Within DFT-r2SCAN, YCu3(OH)6Cl3 [P-3m1] (at 300 K) is found to have a frequency below which heat is carried in 100 nm grains (50%) of 67 cm-1 and a frequency below which heat is carried in 100 nm grains (90%) of 224 cm-1.

ZnGeN2 (zinc germanium nitride) [P21/c] (calculated at 300 K) was studied in DFT-r2SCAN, where its frequency below which heat is carried in 100 nm grains (50%) equals 97 cm-1 and its frequency below which heat is carried in 100 nm grains (90%) equals 203 cm-1.

Within r2SCAN+rVV10, ZrSe2 (zirconium diselenide) [R-3m] (calculated at 300 K) is found to have a frequency below which heat is carried in 100 nm grains (50%) of 59 cm-1 and a frequency below which heat is carried in 100 nm grains (90%) of 155 cm-1.

Bi2Hf2Ni4Sb2Zr [I-42m] (calculated at 300 K) was studied in DFT-r2SCAN, where its frequency below which heat is carried in 100 nm grains (50%) equals 60 cm-1 and its frequency below which heat is carried in 100 nm grains (90%) equals 139 cm-1.

Within r2SCAN+rVV10, AlSe3Si [P-31m] (calculated at 300 K) is found to have a frequency below which heat is carried in 100 nm grains (50%) of 66 cm-1 and a frequency below which heat is carried in 100 nm grains (90%) of 123 cm-1.

Ba3FeRhO6 [R-3c] (at 600 K) was studied in r2SCAN+U, where its frequency below which heat is carried in 100 nm grains (50%) equals 72 cm-1 and its frequency below which heat is carried in 100 nm grains (90%) equals 253 cm-1.

CdS (cadmium sulphide) [Pmmn] (calculated at 300 K) was studied in r2SCAN+rVV10, where its frequency below which heat is carried in 100 nm grains (50%) equals 40 cm-1 and its frequency below which heat is carried in 100 nm grains (90%) equals 107 cm-1.

Within DFT-r2SCAN, GeMg2N4Si [Pmn21] (calculated at 600 K) is found to have a frequency below which heat is carried in 100 nm grains (50%) of 140 cm-1 and a frequency below which heat is carried in 100 nm grains (90%) of 348 cm-1.

Within r2SCAN+U, MgCoSnO4 [Imma] (at 300 K) is found to have a frequency below which heat is carried in 100 nm grains (50%) of 93 cm-1 and a frequency below which heat is carried in 100 nm grains (90%) of 262 cm-1.

Rb2MgTe2 [Ibam] (at 300 K) was studied in r2SCAN+rVV10, where its frequency below which heat is carried in 100 nm grains (50%) equals 30 cm-1 and its frequency below which heat is carried in 100 nm grains (90%) equals 92 cm-1.

Within DFT-r2SCAN, LuNaP2S6 [P-1] (calculated at 300 K) is found to have a frequency below which heat is carried in 100 nm grains (50%) of 33 cm-1 and a frequency below which heat is carried in 100 nm grains (90%) of 143 cm-1.

Within DFT-r2SCAN, Ag4GeP10 [R3m] (calculated at 600 K) is found to have a frequency below which heat is carried in 100 nm grains (50%) of 38 cm-1 and a frequency below which heat is carried in 100 nm grains (90%) of 140 cm-1.

Within DFT-r2SCAN, LiErP4O12 (lithium erbium tetraphosphate) [C2/c] (calculated at 300 K) is found to have a frequency below which heat is carried in 100 nm grains (50%) of 62 cm-1 and a frequency below which heat is carried in 100 nm grains (90%) of 356 cm-1.

AlSe (aluminum monoselenide) [P63mc] (calculated at 600 K) was studied in r2SCAN+rVV10, where its frequency below which heat is carried in 100 nm grains (50%) equals 79 cm-1 and its frequency below which heat is carried in 100 nm grains (90%) equals 119 cm-1.

Within DFT-r2SCAN, Mg3PtO2(BO3)2 [C2/m] (at 300 K) is found to have a frequency below which heat is carried in 100 nm grains (50%) of 146 cm-1 and a frequency below which heat is carried in 100 nm grains (90%) of 289 cm-1.

Ba3MgO9Ru2 [P-3m1] (calculated at 300 K) was studied in DFT-r2SCAN, where its frequency below which heat is carried in 100 nm grains (50%) equals 82 cm-1 and its frequency below which heat is carried in 100 nm grains (90%) equals 237 cm-1.

F6NaRb2Rh [Fm-3m] (calculated at 300 K) was studied in DFT-r2SCAN, where its frequency below which heat is carried in 100 nm grains (50%) equals 56 cm-1 and its frequency below which heat is carried in 100 nm grains (90%) equals 114 cm-1.

Within DFT-r2SCAN, Al8C3N4 [R-3m] (at 600 K) is found to have a frequency below which heat is carried in 100 nm grains (50%) of 219 cm-1 and a frequency below which heat is carried in 100 nm grains (90%) of 397 cm-1.

CaF4La2S2 [I4/mmm] (calculated at 300 K) was studied in DFT-r2SCAN, where its frequency below which heat is carried in 100 nm grains (50%) equals 82 cm-1 and its frequency below which heat is carried in 100 nm grains (90%) equals 213 cm-1.

Ca3N3Ta [Cmcm] (calculated at 300 K) was studied in DFT-r2SCAN, where its frequency below which heat is carried in 100 nm grains (50%) equals 81 cm-1 and its frequency below which heat is carried in 100 nm grains (90%) equals 263 cm-1.

MnAs2O4 [P42/mbc] (at 300 K) was studied in r2SCAN+U, where its frequency below which heat is carried in 100 nm grains (50%) equals 61 cm-1 and its frequency below which heat is carried in 100 nm grains (90%) equals 283 cm-1.

Within DFT-r2SCAN, O6Rh2U [P42/mnm] (calculated at 600 K) is found to have a frequency below which heat is carried in 100 nm grains (50%) of 89 cm-1 and a frequency below which heat is carried in 100 nm grains (90%) of 233 cm-1.

pyrochlore O7Pt2Y2 (calculated at 600 K) was studied in DFT-r2SCAN, where its frequency below which heat is carried in 100 nm grains (50%) equals 81 cm-1 and its frequency below which heat is carried in 100 nm grains (90%) equals 194 cm-1.

Within DFT-r2SCAN, YScSi2O7 [C2] (at 600 K) is found to have a frequency below which heat is carried in 100 nm grains (50%) of 94 cm-1 and a frequency below which heat is carried in 100 nm grains (90%) of 443 cm-1.